Crystal	Symmetry	Case	Method	Remark	Result	measured
NbTaHfC3	I4mm	boron atom occupying a carbon lattice site (next to 4 Hf, 1 Nb and 1 Ta), x_B = 6.67%	revPBE	-	mean density of states in a window of roughly ±0.4 eV centred on EF 0.324 states/eV per atom	-
Sc2S2Se	I-4m2	(1 0 0) facet, film thickness 3.8 Å	LDA	-	electron affinity 4.66 eV	-
monoclinic GaInO3	C2/m	(0 0 1) facet, film thickness 11.8 Å	RPBE	-	VBM depth below vacuum 6.33 eV	-
CuCoSi4	R-3m	neutral antisite copper on the silicon sublattice (10-fold site), 24-atom supercell	r²SCAN+rVV10	-	mean density of states in a window of roughly ±0.4 eV centred on EF 0.281 states/eV per atom	-
Al4Li5	P-3m1	(11-20) facet, film thickness 8.9 Å	r2SCAN	doubtful: it includes the strain energy of another functional's geometry	surface energy σ 0.91 J m⁻²	-
RuWO5	Amm2	(010) surface, 5.9 Å film	LDA	doubtful: it includes the strain energy of another functional's geometry	surface energy σ 1.29 J m⁻²	-
perovskite barium zirconium sulfide	-	bismuth atom occupying a zirconium lattice site, x_Bi = 25%	mBJ	-	computed largest Eg near the Fermi energy 1.250 eV; computed energy of the lowest unoccupied state relative to the highest occupied state 0.000 eV	undoped BaZrS3 (perovskite, Pnma): band gap 1.73 eV (direct, UV-Vis and photoluminescence)
Ca2AgGe	Amm2	(010) surface, 3.9 Å film	PBEsol	-	mean NN distance 2.775 Å; film thickness (nucleus to nucleus) 2.834 Å; min. internuclear distance 2.605 Å	-
Si7Ge	P-43m	-	PBEsol	-	modulus of rigidity (Hill average) 59.77 GPa; aggregate Young's modulus Y (VRH) 147.0 GPa; alloy formation energy referenced to the Fd-3m phases of germanium and silicon 7.269 meV per atom; Hill-averaged Poisson ratio 0.230; hardness (Vickers, empirical estimate) 9.025 GPa; vL (polycrystal) 7.896 km s⁻¹	-
hexagonal lutetia	-	(0001) facet, film thickness 5.8 Å	r2SCAN	-	electron affinity 2.70 eV	Lu2O3 (Ia-3): electron affinity 2 eV
GaIn7AsSb7	P1	-	r2SCAN	-	computed energy of the lowest unoccupied state relative to the highest occupied state 0.000 eV	-
HgZn3Cd8S2Se10	P1	bismuth atom occupying a selenium lattice site (site 4 of 10), 1/10 substitution	PBE	-	computed energy of the lowest unoccupied state relative to the highest occupied state 0.000 eV	-
CdSiN2	R3m	copper atom occupying a cadmium lattice site, 1/7 substitution	MACE-MPA-0+D3(BJ) (machine-learned potential)	-	substitutional energy -0.33 eV	-
In6P4SbAs	Cm	-	PBEsol	-	ΔE_mix vs. Imm2 In3P2As and Imm2 In3P2Sb 3.495 meV per atom	-
Nb2C	P-3m1	-	MACE-MPA-0 (machine-learned potential)	-	ΔHf -0.53 eV per atom	Nb2C (phase not stated): formation enthalpy -194.97 kJ/mol (298 K)
VTiO4	Cmmm	(0 1 0) facet, film thickness 9.9 Å	PBE	-	mean density of states in a window of roughly ±0.2 eV centred on EF 0.350 states/eV per atom; spin polarisation near the Fermi level 99.92 %; maximum spin magnetic moment on a single atom 1.035 μ_B	-